Relaxed structures from a DFT study of N on C's site at the intrinsic stacking fault on (111) in C (Fd-3m)

They can include metastable forms and reference structures, such as a clean host or a free molecule. Learned potentials proposed many of the starting structures, and made any amorphous part.

A guest at one site (C263N, net moment 1 μB), relaxed in r2SCAN:
264
Lattice="7.5515 -4.3599 0 0 8.7197 0 0 0 22.6649" pbc="T T T"
C 6.286 -2.178 1.515
C 2.511 0.003 1.516
C 5.027 0.003 1.513
C 7.545 0.003 1.515
C 1.253 2.182 1.516
C 3.769 2.182 1.516
C 6.287 2.182 1.516
C 2.512 4.362 1.516
C 5.028 4.361 1.516
C 7.545 4.362 1.516
C 1.253 6.543 1.516
C 3.77 6.542 1.516
C 7.545 -2.905 2.029
C 1.253 -0.724 2.031
C 3.769 -0.724 2.029
C 6.283 -0.722 2.025
C 2.511 1.456 2.031
C 5.027 1.456 2.029
C 7.546 1.456 2.029
C 1.253 3.636 2.029
C 3.769 3.635 2.031
C 6.286 3.635 2.031
C 2.511 5.817 2.031
C 5.028 5.815 2.029
C 7.542 -2.902 3.57
C 1.251 -0.721 3.574
C 3.767 -0.723 3.571
C 6.28 -0.72 3.561
C 2.509 1.457 3.574
C 5.026 1.457 3.571
C 7.544 1.458 3.57
C 1.249 3.637 3.57
C 3.766 3.635 3.574
C 6.284 3.635 3.574
C 2.51 5.818 3.574
C 5.026 5.815 3.57
C 2.51 -1.446 4.089
C 5.024 -1.45 4.081
C 7.533 -1.444 4.071
C 1.251 0.732 4.09
C 3.768 0.73 4.086
C 6.284 0.732 4.081
C 2.508 2.908 4.09
C 5.023 2.907 4.089
C 7.545 2.911 4.086
C 1.251 5.091 4.085
C 3.768 5.089 4.086
C 6.284 5.089 4.085
C 5.024 -1.452 5.623
C 2.511 -1.445 5.636
C 7.527 -1.44 5.598
C 1.249 0.738 5.636
C 3.771 0.728 5.63
C 6.285 0.733 5.623
C 2.501 2.907 5.636
C 5.023 2.906 5.636
C 7.546 2.912 5.627
C 1.251 5.092 5.625
C 3.767 5.087 5.627
C 6.284 5.088 5.625
C 7.547 -4.355 6.141
C 6.276 -2.177 6.133
C 5.031 0.001 6.14
C 7.54 0.011 6.133
C 1.221 2.201 6.13
C 6.288 2.185 6.141
C 2.509 4.359 6.141
C 5.026 4.358 6.142
C 1.255 6.546 6.142
C 3.768 6.54 6.141
C 2.517 0.018 6.155
C 3.759 2.17 6.155
C 1.048 2.3 7.594
C 6.26 -2.184 7.679
C 0.003 0.013 7.679
C 2.561 -0.007 7.708
C 5.043 -0.006 7.682
C 7.538 0.029 7.679
C 3.803 2.144 7.708
C 6.305 2.188 7.683
C 2.506 4.349 7.679
C 5.028 4.349 7.681
C 1.264 6.549 7.681
C 3.773 6.524 7.683
C 7.525 -2.888 8.179
C 3.794 -0.754 8.2
C 1.269 -0.709 8.202
C 6.288 -0.725 8.195
C 5.066 1.45 8.2
C 1.229 3.645 8.179
C 3.765 3.613 8.202
C 6.296 3.636 8.195
C 0 5.831 8.194
C 2.515 5.807 8.195
C 5.018 5.802 8.194
N 2.705 1.344 8.275
C 1.267 -0.73 9.735
C 3.79 -0.742 9.743
C 6.299 -0.731 9.735
C 2.569 1.422 9.735
C 5.054 1.447 9.743
C 0.009 1.455 9.722
C 1.26 3.622 9.722
C 3.782 3.625 9.735
C 6.301 3.631 9.735
C 0.009 5.812 9.735
C 2.522 5.806 9.735
C 5.039 5.804 9.735
C 6.303 -3.638 10.249
C 1.274 0.722 10.233
C 0.007 2.901 10.248
C 2.528 2.893 10.233
C 1.266 5.078 10.249
C 5.044 -1.464 10.257
C 3.805 0.709 10.278
C 6.306 0.722 10.257
C 5.045 2.901 10.255
C 3.781 5.079 10.253
C 0.008 7.263 10.253
C 2.526 7.258 10.255
C 6.303 -3.639 11.814
C 5.044 -1.462 11.819
C 1.272 0.723 11.808
C 3.794 0.715 11.827
C 6.304 0.721 11.819
C 0.008 2.901 11.813
C 2.526 2.895 11.808
C 5.044 2.901 11.817
C 1.267 5.079 11.814
C 3.783 5.079 11.816
C 0.009 7.262 11.816
C 2.526 7.259 11.817
C 1.268 -0.731 12.335
C 3.786 -0.736 12.344
C 6.302 -0.733 12.339
C 0.01 1.448 12.332
C 2.529 1.445 12.335
C 5.047 1.447 12.344
C 1.267 3.625 12.332
C 3.783 3.626 12.335
C 6.302 3.628 12.338
C 0.01 5.807 12.338
C 2.525 5.806 12.338
C 5.043 5.806 12.338
C 1.266 -0.73 13.9
C 3.783 -0.733 13.904
C 6.3 -0.732 13.902
C 0.008 1.448 13.898
C 2.524 1.448 13.9
C 5.043 1.449 13.904
C 1.266 3.627 13.898
C 3.782 3.627 13.9
C 6.3 3.629 13.901
C 0.008 5.808 13.901
C 2.524 5.808 13.901
C 5.041 5.807 13.901
C 6.3 -3.638 14.418
C 5.041 -1.459 14.42
C 1.265 0.722 14.418
C 3.782 0.722 14.42
C 6.3 0.722 14.42
C 0.007 2.901 14.418
C 2.523 2.901 14.418
C 5.041 2.902 14.419
C 1.265 5.081 14.418
C 3.782 5.081 14.418
C 0.007 7.262 14.418
C 2.523 7.261 14.419
C 6.298 -3.637 15.959
C 5.039 -1.457 15.959
C 1.263 0.723 15.958
C 3.78 0.723 15.959
C 6.298 0.723 15.959
C 0.005 2.903 15.958
C 2.521 2.903 15.958
C 5.039 2.903 15.959
C 1.263 5.082 15.959
C 3.78 5.082 15.959
C 0.005 7.263 15.959
C 2.521 7.263 15.959
C 6.297 -2.183 16.473
C 2.521 -0.003 16.473
C 5.038 -0.004 16.473
C 1.262 2.176 16.473
C 3.779 2.177 16.473
C 6.297 2.177 16.473
C 0.004 4.356 16.473
C 2.521 4.356 16.473
C 5.038 4.357 16.473
C 1.262 6.536 16.473
C 3.78 6.536 16.473
C 0.004 8.716 16.473
C 6.295 -2.182 18.014
C 2.519 -0.002 18.014
C 5.036 -0.002 18.014
C 1.26 2.178 18.014
C 3.778 2.178 18.014
C 6.295 2.178 18.014
C 0.002 4.357 18.014
C 2.519 4.358 18.014
C 5.036 4.358 18.014
C 1.26 6.537 18.014
C 3.778 6.537 18.014
C 0.002 8.718 18.014
C 3.777 -0.729 18.528
C 6.294 -0.729 18.528
C 0.001 1.451 18.528
C 2.518 1.451 18.528
C 5.036 1.451 18.528
C 1.26 3.631 18.528
C 3.777 3.631 18.528
C 6.294 3.631 18.528
C 0.001 5.811 18.528
C 2.518 5.811 18.528
C 5.036 5.811 18.528
C 1.26 7.991 18.528
C 7.551 -2.907 20.07
C 3.775 -0.727 20.07
C 6.292 -0.727 20.07
C 2.516 1.453 20.07
C 5.033 1.453 20.07
C 1.258 3.633 20.07
C 3.775 3.633 20.07
C 6.292 3.632 20.07
C -0.001 5.812 20.07
C 2.516 5.812 20.07
C 5.034 5.812 20.07
C 1.258 7.992 20.07
C 5.033 -1.454 20.583
C 7.55 -1.454 20.584
C 1.257 0.726 20.584
C 3.774 0.726 20.583
C 6.291 0.726 20.583
C 2.516 2.906 20.584
C 5.033 2.906 20.584
C 7.55 2.906 20.584
C 1.257 5.086 20.584
C 3.774 5.086 20.584
C 6.292 5.086 20.584
C 2.516 7.266 20.584
C 5.031 -1.452 22.125
C 7.548 -1.453 22.125
C 1.255 0.727 22.125
C 3.772 0.728 22.124
C 6.289 0.728 22.125
C 2.514 2.908 22.125
C 5.031 2.907 22.125
C 7.548 2.907 22.125
C 1.255 5.087 22.125
C 3.772 5.087 22.125
C 6.289 5.087 22.125
C 2.514 7.267 22.125
C 6.289 -2.179 22.639
C 2.513 0.001 22.639
C 5.029 0.002 22.638
C 7.548 0.001 22.639
C 1.255 2.181 22.639
C 3.771 2.181 22.639
C 6.289 2.181 22.639
C 2.513 4.361 22.639
C 5.03 4.361 22.639
C 7.547 4.361 22.639
C 1.255 6.541 22.639
C 3.772 6.541 22.639

A guest at one site (C263N, net moment 1 μB), relaxed in r2SCAN:
264
Lattice="7.5515 -4.3599 0 0 8.7197 0 0 0 22.6649" pbc="T T T"
C 6.292 -2.18 1.507
C 2.516 -0.001 1.507
C 5.033 -0.001 1.506
C 7.55 0 1.507
C 1.257 2.179 1.507
C 3.776 2.179 1.507
C 6.293 2.179 1.507
C 2.516 4.359 1.506
C 5.034 4.359 1.507
C 1.258 6.538 1.507
C 3.775 6.538 1.507
C -0.001 8.719 1.506
C 7.55 -2.907 2.019
C 3.775 -0.728 2.019
C 6.291 -0.727 2.02
C 2.516 1.452 2.019
C 5.035 1.453 2.019
C 1.257 3.633 2.019
C 3.776 3.633 2.019
C 6.294 3.633 2.02
C -0.001 5.812 2.021
C 2.516 5.811 2.02
C 5.034 5.812 2.021
C 1.258 7.991 2.019
C 7.549 -2.907 3.558
C 3.776 -0.729 3.558
C 6.29 -0.726 3.558
C 2.516 1.452 3.558
C 5.036 1.453 3.558
C 1.257 3.634 3.558
C 3.776 3.634 3.558
C 6.294 3.633 3.558
C -0.001 5.812 3.562
C 2.516 5.81 3.558
C 5.034 5.812 3.562
C 1.257 7.99 3.558
C 5.034 -1.454 4.075
C 7.547 -1.452 4.068
C 1.256 0.724 4.067
C 3.777 0.724 4.067
C 6.293 0.726 4.075
C 2.516 2.909 4.067
C 5.038 2.908 4.068
C 1.258 5.086 4.075
C 3.775 5.086 4.075
C 6.292 5.086 4.075
C -0.001 7.265 4.075
C 2.516 7.261 4.068
C 5.034 -1.455 5.618
C 7.544 -1.45 5.603
C 1.253 0.723 5.602
C 3.78 0.723 5.602
C 6.293 0.726 5.618
C 2.516 2.911 5.602
C 5.04 2.909 5.603
C 7.551 2.905 5.618
C 1.258 5.086 5.618
C 3.775 5.086 5.618
C 6.292 5.086 5.618
C 2.516 7.258 5.603
C 3.775 -2.18 6.131
C 6.293 -2.181 6.131
C 2.517 -0.015 6.1
C 5.035 -0.001 6.129
C 1.246 2.186 6.1
C 3.787 2.186 6.1
C 6.291 2.179 6.131
C 0 4.358 6.131
C 2.517 4.36 6.129
C 5.033 4.358 6.131
C 7.55 4.358 6.129
C 1.258 6.54 6.131
C 2.516 0.018 7.624
C 1.274 2.17 7.624
C 3.759 2.17 7.624
C 3.771 -2.172 7.676
C 6.302 -2.181 7.676
C 0 -0.001 7.676
C 5.033 -0.001 7.676
C 6.283 2.178 7.676
C 0.005 4.351 7.676
C 2.516 4.358 7.676
C 5.028 4.351 7.676
C 1.262 6.547 7.676
N 2.516 1.452 7.947
C 1.262 -0.707 8.192
C 3.771 -0.707 8.192
C 6.295 -0.729 8.193
C 0.02 1.446 8.192
C 5.013 1.446 8.192
C 1.274 3.618 8.192
C 3.759 3.618 8.192
C 6.29 3.631 8.193
C -0.001 5.812 8.193
C 2.516 5.815 8.193
C 5.034 5.812 8.193
C 1.266 -0.716 9.741
C 3.767 -0.716 9.741
C 6.292 -0.727 9.736
C 0.013 1.454 9.741
C 5.02 1.454 9.741
C 1.264 3.62 9.741
C 3.769 3.62 9.741
C 6.292 3.633 9.736
C -0.001 5.812 9.735
C 2.516 5.812 9.736
C 5.034 5.812 9.735
C 2.516 1.452 9.968
C 6.296 -3.632 10.253
C 2.516 -1.452 10.256
C 5.03 -1.452 10.253
C 1.265 0.73 10.291
C 3.768 0.73 10.291
C 6.288 0.728 10.253
C 0.002 2.905 10.256
C 2.516 2.897 10.291
C 5.031 2.905 10.256
C 1.258 5.081 10.253
C 3.775 5.081 10.253
C 0.003 7.268 10.253
C 2.516 -1.452 11.824
C 5.034 -1.455 11.821
C 6.293 0.726 11.821
C 0.002 2.905 11.824
C 5.031 2.905 11.824
C 7.55 2.905 11.821
C 1.258 5.086 11.821
C 3.775 5.086 11.821
C 6.291 5.086 11.821
C 1.244 0.718 11.854
C 3.789 0.718 11.854
C 2.516 2.922 11.854
C 6.294 -0.728 12.342
C 6.291 3.632 12.342
C -0.001 5.812 12.341
C 2.516 5.814 12.342
C 5.034 5.812 12.341
C 7.546 -2.909 12.354
C 3.779 -0.731 12.354
C 2.516 1.452 12.369
C 5.038 1.451 12.354
C 1.257 3.637 12.354
C 3.776 3.637 12.354
C 1.254 7.989 12.354
C 7.548 -2.906 13.914
C 3.776 -0.731 13.914
C 6.292 -0.727 13.908
C 2.516 1.452 13.92
C 5.037 1.454 13.914
C 1.255 3.635 13.914
C 3.778 3.635 13.914
C 6.293 3.633 13.908
C -0.001 5.812 13.907
C 2.516 5.812 13.908
C 5.034 5.812 13.907
C 1.257 7.989 13.914
C 5.034 -1.455 14.427
C 7.549 -1.453 14.429
C 1.257 0.725 14.432
C 3.776 0.725 14.432
C 6.293 0.726 14.427
C 2.516 2.907 14.432
C 5.035 2.907 14.429
C 7.55 2.905 14.427
C 1.257 5.087 14.427
C 3.776 5.087 14.427
C 6.291 5.086 14.427
C 2.516 7.264 14.429
C 5.034 -1.455 15.965
C 7.55 -1.454 15.966
C 1.257 0.725 15.967
C 3.776 0.725 15.967
C 6.293 0.725 15.965
C 2.516 2.907 15.967
C 5.035 2.906 15.966
C 7.55 2.905 15.965
C 1.258 5.087 15.965
C 3.775 5.087 15.965
C 6.291 5.085 15.965
C 2.516 7.265 15.966
C 6.292 -2.181 16.479
C 2.516 -0.001 16.479
C 5.034 -0.001 16.479
C 1.257 2.179 16.479
C 3.776 2.179 16.479
C 6.292 2.179 16.479
C -0.001 4.359 16.479
C 2.516 4.36 16.479
C 5.034 4.359 16.479
C 7.55 4.359 16.479
C 1.258 6.539 16.479
C 3.775 6.539 16.479
C 6.292 -2.181 18.018
C 2.516 -0.001 18.018
C 5.034 -0.001 18.018
C 1.258 2.179 18.018
C 3.775 2.179 18.018
C 6.292 2.179 18.018
C -0.001 4.359 18.018
C 2.516 4.36 18.018
C 5.034 4.359 18.018
C 7.55 4.359 18.018
C 1.258 6.539 18.018
C 3.775 6.539 18.018
C 7.551 -2.907 18.53
C 3.775 -0.727 18.53
C 6.292 -0.728 18.53
C 2.516 1.452 18.53
C 5.034 1.452 18.53
C 1.258 3.633 18.53
C 3.775 3.633 18.53
C 6.292 3.632 18.53
C -0.001 5.812 18.53
C 2.516 5.813 18.53
C 5.034 5.812 18.53
C 1.258 7.992 18.53
C 3.775 -0.727 20.069
C 6.292 -0.727 20.069
C -0.001 1.452 20.069
C 2.516 1.452 20.069
C 5.034 1.452 20.069
C 1.258 3.632 20.069
C 3.775 3.632 20.069
C 6.292 3.632 20.069
C -0.001 5.812 20.069
C 2.516 5.812 20.069
C 5.034 5.812 20.069
C 1.258 7.992 20.069
C 5.034 -1.454 20.582
C 1.258 0.726 20.582
C 3.775 0.726 20.582
C 6.292 0.726 20.582
C -0.001 2.906 20.582
C 2.516 2.906 20.582
C 5.034 2.906 20.582
C 1.258 5.086 20.582
C 3.775 5.086 20.582
C 6.292 5.086 20.582
C -0.001 7.266 20.582
C 2.516 7.266 20.582
C 5.034 -1.454 22.12
C 7.551 -1.454 22.121
C 1.258 0.726 22.12
C 3.775 0.726 22.12
C 6.292 0.726 22.12
C 2.516 2.906 22.12
C 5.034 2.906 22.121
C 1.258 5.086 22.12
C 3.775 5.086 22.12
C 6.292 5.086 22.12
C -0.001 7.266 22.12
C 2.516 7.265 22.121
C 6.292 -2.181 22.633
C 2.516 -0.001 22.633
C 5.033 -0.001 22.633
C 7.551 -0.001 22.633
C 1.258 2.179 22.633
C 3.775 2.179 22.633
C 6.293 2.179 22.633
C 2.516 4.359 22.633
C 5.034 4.359 22.633
C 1.258 6.539 22.633
C 3.775 6.539 22.633
C 0 8.719 22.633

A guest at one site (C263N, net moment 1 μB), relaxed in r2SCAN:
264
Lattice="7.5515 -4.3599 0 0 8.7197 0 0 0 22.6649" pbc="T T T"
C 1.048 2.3 1.428
C 6.26 -2.184 1.513
C 0.003 0.013 1.513
C 2.561 -0.007 1.542
C 5.042 -0.006 1.517
C 7.537 0.029 1.513
C 3.803 2.144 1.542
C 6.304 2.188 1.517
C 2.506 4.349 1.513
C 5.028 4.349 1.516
C 1.264 6.549 1.516
C 3.773 6.524 1.517
C 7.525 -2.888 2.013
C 3.794 -0.754 2.034
C 1.269 -0.709 2.036
C 6.288 -0.725 2.029
C 5.066 1.449 2.034
C 1.228 3.645 2.013
C 3.764 3.613 2.036
C 6.296 3.636 2.029
C 0 5.831 2.028
C 2.515 5.807 2.029
C 5.018 5.802 2.028
N 2.704 1.344 2.108
C 1.267 -0.73 3.57
C 3.79 -0.742 3.579
C 6.299 -0.731 3.571
C 2.568 1.422 3.57
C 5.054 1.447 3.579
C 0.009 1.455 3.558
C 1.26 3.622 3.558
C 3.782 3.625 3.57
C 6.301 3.631 3.57
C 0.008 5.811 3.57
C 2.522 5.805 3.57
C 5.039 5.805 3.57
C 6.303 -3.637 4.081
C 5.044 -1.464 4.088
C 1.274 0.722 4.065
C 3.804 0.709 4.108
C 6.306 0.721 4.088
C 0.007 2.901 4.08
C 2.528 2.893 4.065
C 5.045 2.901 4.086
C 1.266 5.078 4.081
C 3.782 5.079 4.085
C 0.008 7.263 4.085
C 2.526 7.258 4.086
C 6.303 -3.638 5.623
C 5.045 -1.462 5.629
C 1.273 0.724 5.617
C 3.794 0.715 5.638
C 6.304 0.72 5.629
C 0.009 2.9 5.623
C 2.526 2.893 5.617
C 5.044 2.901 5.626
C 1.267 5.079 5.623
C 3.783 5.079 5.625
C 0.009 7.262 5.625
C 2.525 7.259 5.626
C 6.303 -2.187 6.14
C 0.011 -0.004 6.134
C 2.528 -0.007 6.14
C 5.048 -0.009 6.147
C 1.268 2.173 6.135
C 3.786 2.172 6.14
C 6.302 2.175 6.14
C 0.01 4.353 6.14
C 2.525 4.351 6.134
C 5.043 4.354 6.139
C 1.267 6.533 6.139
C 3.784 6.532 6.14
C 6.301 -2.186 7.681
C 0.009 -0.004 7.678
C 2.524 -0.006 7.681
C 5.044 -0.007 7.684
C 1.266 2.174 7.678
C 3.783 2.175 7.681
C 6.301 2.175 7.681
C 0.008 4.354 7.681
C 2.524 4.352 7.678
C 5.042 4.355 7.68
C 1.265 6.534 7.68
C 3.783 6.534 7.681
C 3.783 -0.732 8.195
C 6.301 -0.733 8.197
C 0.007 1.448 8.194
C 2.524 1.448 8.194
C 5.042 1.448 8.195
C 1.266 3.627 8.194
C 3.782 3.628 8.194
C 6.3 3.629 8.193
C 0.007 5.808 8.195
C 2.524 5.807 8.193
C 5.041 5.808 8.195
C 1.265 7.988 8.194
C 3.78 -0.731 9.735
C 6.299 -0.731 9.735
C 0.005 1.449 9.734
C 2.522 1.449 9.734
C 5.039 1.449 9.735
C 1.264 3.629 9.734
C 3.781 3.629 9.734
C 6.298 3.63 9.734
C 0.005 5.809 9.734
C 2.522 5.808 9.734
C 5.039 5.809 9.734
C 1.263 7.989 9.734
C 5.039 -1.457 10.253
C 1.263 0.723 10.252
C 3.78 0.723 10.252
C 6.297 0.723 10.253
C 0.005 2.902 10.253
C 2.522 2.903 10.252
C 5.039 2.903 10.252
C 1.263 5.082 10.252
C 3.78 5.083 10.252
C 6.297 5.083 10.252
C 0.004 7.263 10.252
C 2.521 7.262 10.252
C 5.036 -1.456 11.816
C 1.261 0.724 11.816
C 3.778 0.724 11.816
C 6.295 0.724 11.816
C 0.002 2.904 11.816
C 2.519 2.904 11.816
C 5.036 2.904 11.816
C 1.261 5.084 11.816
C 3.778 5.084 11.816
C 6.295 5.084 11.816
C 0.002 7.264 11.816
C 2.519 7.264 11.816
C 3.777 -0.729 12.337
C 6.294 -0.729 12.338
C 0.001 1.451 12.338
C 2.518 1.451 12.337
C 5.036 1.451 12.337
C 1.26 3.631 12.338
C 3.777 3.631 12.337
C 6.294 3.631 12.337
C 0.001 5.811 12.338
C 2.519 5.811 12.337
C 5.036 5.811 12.338
C 1.26 7.991 12.337
C 7.551 -2.907 13.901
C 3.775 -0.727 13.901
C 6.292 -0.727 13.901
C 2.516 1.453 13.901
C 5.033 1.453 13.901
C 7.551 1.452 13.901
C 1.258 3.632 13.901
C 3.775 3.632 13.901
C 6.292 3.632 13.901
C 2.516 5.812 13.901
C 5.033 5.812 13.901
C 1.258 7.992 13.901
C 5.033 -1.454 14.419
C 7.55 -1.454 14.419
C 1.257 0.726 14.419
C 3.774 0.726 14.419
C 6.291 0.726 14.419
C 2.516 2.906 14.419
C 5.033 2.906 14.419
C 7.55 2.906 14.419
C 1.257 5.086 14.419
C 3.774 5.086 14.419
C 6.291 5.086 14.419
C 2.516 7.266 14.419
C 5.03 -1.453 15.959
C 7.548 -1.453 15.959
C 1.255 0.727 15.959
C 3.772 0.728 15.958
C 6.289 0.728 15.959
C 2.514 2.907 15.959
C 5.031 2.907 15.959
C 7.548 2.907 15.959
C 1.255 5.087 15.959
C 3.772 5.087 15.959
C 6.289 5.087 15.959
C 2.514 7.267 15.959
C 6.289 -2.179 16.473
C 2.513 0.001 16.473
C 5.029 0.002 16.472
C 7.547 0.001 16.473
C 1.254 2.181 16.473
C 3.771 2.181 16.473
C 6.289 2.181 16.473
C 2.513 4.361 16.474
C 5.03 4.361 16.473
C 7.547 4.36 16.474
C 1.255 6.541 16.473
C 3.772 6.541 16.473
C 6.286 -2.178 18.013
C 2.511 0.002 18.015
C 5.027 0.003 18.012
C 7.545 0.003 18.013
C 1.253 2.182 18.015
C 3.769 2.182 18.015
C 6.287 2.182 18.015
C 2.511 4.362 18.015
C 5.028 4.361 18.015
C 7.545 4.362 18.015
C 1.253 6.542 18.015
C 3.77 6.542 18.015
C 7.545 -2.905 18.528
C 1.252 -0.724 18.53
C 3.768 -0.724 18.528
C 6.283 -0.722 18.524
C 2.511 1.456 18.53
C 5.027 1.456 18.528
C 7.545 1.456 18.528
C 1.253 3.636 18.528
C 3.769 3.635 18.53
C 6.286 3.635 18.53
C 2.511 5.817 18.53
C 5.028 5.815 18.528
C 7.542 -2.902 20.069
C 1.251 -0.721 20.073
C 3.767 -0.723 20.07
C 6.28 -0.721 20.06
C 2.509 1.457 20.072
C 5.025 1.457 20.07
C 7.544 1.457 20.069
C 1.249 3.637 20.069
C 3.766 3.635 20.073
C 6.284 3.635 20.072
C 2.51 5.818 20.072
C 5.026 5.815 20.069
C 2.51 -1.446 20.588
C 5.024 -1.45 20.58
C 7.533 -1.444 20.57
C 1.251 0.732 20.588
C 3.768 0.73 20.585
C 6.283 0.732 20.58
C 2.508 2.908 20.588
C 5.023 2.907 20.588
C 7.544 2.911 20.585
C 1.251 5.091 20.584
C 3.768 5.089 20.585
C 6.284 5.089 20.584
C 5.023 -1.452 22.121
C 2.511 -1.445 22.134
C 7.526 -1.44 22.097
C 1.249 0.738 22.135
C 3.77 0.728 22.128
C 6.285 0.733 22.122
C 2.501 2.907 22.135
C 5.023 2.906 22.134
C 7.546 2.912 22.126
C 1.251 5.092 22.124
C 3.767 5.087 22.126
C 6.283 5.088 22.124
C 7.547 -4.355 22.64
C 6.276 -2.177 22.632
C 5.031 0 22.639
C 7.539 0.011 22.632
C 1.221 2.2 22.629
C 6.288 2.185 22.64
C 2.509 4.359 22.64
C 5.026 4.358 22.641
C 1.254 6.546 22.641
C 3.768 6.54 22.64
C 2.516 0.018 22.654
C 3.759 2.17 22.654
